DFT results

| Formula | Case | Theory | Remark | Initial-state contribution to the O 1s binding energy shift from the average over O atoms in the defect-free film [eV] | Initial-state O 1s core-level binding energy shift relative to the same atom in the defect-free structure [eV] |
|---|---|---|---|---|---|
| InGaZnO₄ (amorphous, low density, 4.75 g/cm³) | O atom (of a hydroxyl; neighbours Ga at 2.07 Å (which has 5 O), Zn at 2.15 Å (4 O), In at 2.46 Å (5 O); H at 0.970 Å; 0.97 Å from the defect) at interstitial H (charge -1; as a hydroxyl; nearest metals Ga at 2.4 Å, Zn at 2.6 Å, In at 2.8 Å, Zn at 3.3 Å and Zn at 3.4 Å) | r2SCAN meta-GGA | not checked against measurements; a learned potential made the glass; metals trap two of the electrons, and in HSE06 such forms are almost never as stable as charge +1; includes a lasting rearrangement of the glass; without the cell's charged background, about 0.2 eV higher per unit of positive charge; with the core hole its sign may differ | 0.80 | 1.46 |